r2SCAN gives CsBi4Te6 (caesium bismuth telluride) (C2/m, #12) ((100) in-plane biaxial strain of -1%) an orientationally averaged effective hole mass (harmonic average) of 0.152 m0, an elastic strain energy of 1.597 meV/atom and an average in-plane normal stress (+ tensile, − compressive) of -0.672 GPa.

r2SCAN predicts that LaAgZn2 (Fm-3m) has an atomic volume of 20.6 Å³ per atom.

SOGGA gives IrW3 (Pm-3n, #223) a ΔEf of -0.02 eV atom⁻¹.

r2SCAN gives MnKAgTe2 (I-4m2, #119) an orientationally averaged effective hole mass (harmonic average) of 0.568 m0 and a largest atomic spin magnetic moment of 4.226 μ_B.

PBEsol predicts that Ni2NbTaTi2Ge10 (I4/mmm, #139) has an electronic DOS in a window of about ±0.4 eV centered on the Fermi energy of 0.504 states/eV per atom, a C11 of 218.0 GPa, a C12 of 68.75 GPa, a C13 of 77.33 GPa, a C33 of 205.2 GPa and a C44 of 49.94 GPa.

MACE-MPA-0 (machine-learned potential) predicts that RuNb2 (P-3m1, #164) has a frequency of the lowest Γ-point optical mode (negative values denote imaginary frequencies) of 143.9 1/cm.

r2SCAN+D3(BJ) predicts that ZnB2O4 (zinc metaborate) (I4/m, #87) has an orientationally averaged effective hole mass (harmonic average) of 1.775 m0.

rVV10 predicts that IrCrTe (Cmcm, #63) has a ΔEf of -0.18 eV atom⁻¹.

PBEsol predicts that CoW6Ta (P4/mmm, #123) has a C13 of 221.9 GPa, a C33 of 425.2 GPa, a C44 of 119.0 GPa, a largest atomic spin magnetic moment of 1.228 μ_B, a ν (Hill average) of 0.325 and a polycrystalline longitudinal sound velocity of 4.946 km s⁻¹.

SCAN gives β-boric oxide a ΔEf of -2.62 eV atom⁻¹. In the lab, B2O3 (B2O3-I (hexagonal), P3121) shows a formation enthalpy of -1273.6 kJ/mol.

AM05 gives PtCoFe2La2B4 (C222, #21) a theoretical band gap of 0.00 eV.

r2SCAN+rVV10 predicts that VMo3S8 (P6_3/mmc, #194) has a ΔEf of -1.07 eV atom⁻¹.